First-principles data

[PBEsol] Ta3TiSi2 [#42], biaxial ε_∥ = +0.5%, (001) plane: wavenumber of the lowest-lying optical phonon at the Brillouin zone centre (negative if imaginary) = 111.9 cm-1
[PBEsol] InPd2F8 [#12], under uniaxial strain of -1% in the [010] direction: wavenumber of the lowest-lying optical phonon at the Brillouin zone centre (negative if imaginary) = 55.85 cm-1
[MACE-MPA-0 (machine-learned potential)] Rh2Y2Mg [#71], pressurized to 6 GPa: wavenumber of the lowest-lying optical phonon at the Brillouin zone centre (negative if imaginary) = 105.4 cm-1
[PBEsol] pyrite-type SiN2, under uniaxial strain of +1% in the [111] direction: wavenumber of the lowest-lying optical phonon at the Brillouin zone centre (negative if imaginary) = 399.6 cm-1, mean clamped-ion dielectric constant = 5.610, orientationally averaged refractive index in the long-wavelength limit = 2.369, linear birefringence (e-ray index minus o-ray index) = 0.015